| crystal | symmetry | theory | threshold energy for direct absorption of 10 per micrometer [eV] | theoretical maximum power conversion efficiency of a 0.5 μm thick solar cell from direct absorption [%] |
|---|---|---|---|---|
| K₂Li₂SrF₇ | C2/m | r2SCAN shifted to the HSE06 gap | 0.63 | 17.8 |